According to transition-state theory on rev-vdW-DF2//r²SCAN+rVV10, the reaction OH* + ethanedithiol → C2H5S2* + H2O (ethanedithiol = 1,2-ethanedithiol) on amorphous SiO<sub>2</sub> surface with an OH density of 4.1 nm⁻² (supercell area 1.45 nm², p<sub>gas</sub> = 10 Pa) (remark: this method missed its lab check on sticking probabilities; one patch of a glass that a learned potential made; the slab has a lower form) has a common logarithm of the net per-site reaction rate in s⁻¹ at 150 °C, competition from other reactions ignored of -11.6, a common logarithm of the net per-site reaction rate in s⁻¹ at 250 °C, competition from other reactions ignored of -9.8, a common logarithm of the net per-site reaction rate in s⁻¹ at 350 °C, competition from other reactions ignored of -8.5 and a common logarithm of the net per-site reaction rate in s⁻¹ at 450 °C, competition from other reactions ignored of -7.6.
At the transition-state theory on rev-vdW-DF2//r²SCAN+rVV10 level, the reaction ethanedithiol → C2H5S2* + H* (by S-H scission, opening one of the surface's Si-N bonds; ethanedithiol = 1,2-ethanedithiol) on NH<sub>2</sub>/NH-terminated amorphous Si<sub>3</sub>N<sub>4</sub> (4.3 NH<sub>2</sub>/nm², 4.3 NH/nm²) (supercell area 1.16 nm², p<sub>gas</sub> = 10 Pa) (remark: this method missed its lab check on sticking probabilities; a lower path may exist; its edge-sharing tetrahedra may be unusually reactive; one patch of a glass that a learned potential made; the product can fall back, so it assumes a further step that takes 1 s; the slab has a lower form; with estimated vibrations) shows a common logarithm of the net per-site reaction rate in s⁻¹ at 150 °C, competition from other reactions ignored of -7.6, a common logarithm of the net per-site reaction rate in s⁻¹ at 250 °C, competition from other reactions ignored of -9.0, a common logarithm of the net per-site reaction rate in s⁻¹ at 350 °C, competition from other reactions ignored of -9.8 and a common logarithm of the net per-site reaction rate in s⁻¹ at 450 °C, competition from other reactions ignored of -10.5.